Simulation summary

Q: What does DFT-HSE06 give for Ga$_{4}$As$_{3}$N (Pm$\bar{3}$m, No. 221) (remark: doubtful: it includes the strain energy of another functional's geometry)?
A: The alloy formation enthalpy from the Fm$\bar{3}$m parent compounds GaN and GaAs is 397.1 meV per atom.